Simulation summary

We ran DFT (r2SCAN) on GdKMnTe3 [Cmcm] and found that its Curie-Weiss temperature θCW is -100 K.
We ran r2SCAN+U on MnO6SnTe [P321] and found that its Curie-Weiss temperature θCW is -27 K.